Within r²SCAN, a Zn atom (bonded to 4 O; 3.60 Å from the defect) at an O vacancy holding one H (charge -1; as H on metal; the missing O was bonded to 2 Ga and 1 Zn; nearest metals Ga at 1.8 Å, Zn at 2.0 Å, Ga at 2.8 Å, Zn at 3.1 Å and Zn at 3.6 Å) in InGaZnO₄ (amorphous, low density, 5.24 g/cm³) (remark: not checked against measurements; a learned potential made the glass; it may ionize in a larger cell; metals trap two of the electrons, and in HSE06 such forms are almost never as stable as charge +1; without the cell's charged background, about 0.2 eV higher per unit of positive charge; with the core hole its sign may differ) is found to have an initial-state Zn 1s binding-energy shift (relative to its element's mean in the defect-free film) of 0.08 eV and an initial-state Zn 1s binding-energy shift (relative to the same atom without the defect) of 0.12 eV.